Computed values

PBE0-D3(BJ) predicts that the gas-phase reaction AlMe2(OSiMe3) → AlMe2 + OSiMe3 has a d(Al-O) to the leaving ligand in the reactant of 1.691 Å, a sum of Wiberg-Mayer bond orders to the leaving ligand of 0.80, a reciprocal of the compliance constant of the bond that breaks of 412 N/m, a net Bader charge on the leaving group in the reactant of -0.86 e and an electronic dissociation energy to unrelaxed fragments of 561 kJ mol⁻¹. PBE0-D3(BJ) gives the gas-phase reaction AlCl2(OMe) → AlCl2 + OMe a d(Al-O) to the leaving ligand in the reactant of 1.665 Å, a sum of Wiberg-Mayer bond orders to the leaving ligand of 0.80, a reciprocal of the compliance constant of the bond that breaks of 434 N/m, a net Bader charge on the leaving group in the reactant of -0.83 e and an electronic dissociation energy to unrelaxed fragments of 460 kJ mol⁻¹.